As4Se3SBr4 in Cm
functional: DFT (LDA)
ΔH_mix relative to AsSBr (P21/m) and AsSeBr (P21/m): 1.090 meV per atom